Computed values

Formula, Space group, Method, Remark, Result
Sr₂Ca₂Dy₂NiAl₂O₁₁, C2/m, HSE06 hybrid DFT, 4f levels left out, computed band-gap energy 4.42 eV
Ga₂AlAs₃, C2, HSEsol, -, computed Eg (with SOC) 1.80 eV; signed distance to the hull of all other phases (positive above) 3 meV/atom